Task: estimate the r2SCAN result for hexagonal PrHgTl (11-21) (space group #189) (remark: on the PrTl side of (11−21), next to Pr).
Answer: r²SCAN barrier height E_b for dissociative chemisorption of gaseous CH4 1.017 eV, kinetic barrier to dissociation of surface-bound CH4 with the r2SCAN meta-GGA 1.24 eV, energy of the CH4 dissociation transition state with the r2SCAN functional 1.02 eV and dissociative chemisorption energy of CH4 with fragments on neighbouring sites at the r²SCAN level 0.17 eV

Q: What does r2SCAN give for monoclinic Cu2ZnGeTe3S (010) (space group #8) (remark: on the ZnGeTeS side of (010), C next to Zn, H to Te and Zn)?
A: The r²SCAN barrier height E_b for dissociative chemisorption of gaseous CH4 is 1.862 eV, the kinetic barrier to dissociation of surface-bound CH4 with the r2SCAN meta-GGA is 1.96 eV and the energy of the CH4 dissociation transition state with the r2SCAN functional is 1.86 eV.

Task: estimate the r2SCAN result for cubic Mn3SnC (100) (space group #221) (remark: on the Mn2C side of (100), next to Mn).
Answer: r²SCAN barrier height E_b for dissociative chemisorption of gaseous CH4 1.365 eV, dissociative chemisorption energy of CH4 with fragments on neighbouring sites at the r²SCAN level 0.62 eV and energy of the CH4 dissociation transition state with the r2SCAN functional 1.36 eV

Q: What does r2SCAN give for cubic Nb3Co (111) (space group #223) (remark: on (111), next to Nb)?
A: The r²SCAN barrier height E_b for dissociative chemisorption of gaseous CH4 is 0.246 eV, the dissociative chemisorption energy of CH4 with fragments on neighbouring sites at the r²SCAN level is -0.73 eV and the energy of the CH4 dissociation transition state with the r2SCAN functional is 0.25 eV.